DFT results

Sn2Ag2LaBa [P-3m1]; DFT-HSE06 (remark: doubtful: it includes the strain energy of another functional's geometry); energy of formation: -0.64 eV per atom
NiAuO2 [R-3m]; LDA+U; volume: 10.7 Å³ per atom